DFT results

Formula	Space group	Theory	Remark	Energy relative to the composition-weighted average of Ti2VSi2Ge and Hf2VSi2Ge in their Cmmm forms [meV/atom]
HfTiVSi2Ge	Pmmn	PET-OMat-S (machine-learned potential)	doubtful: the cell and its end members may not have kept one structure	9.865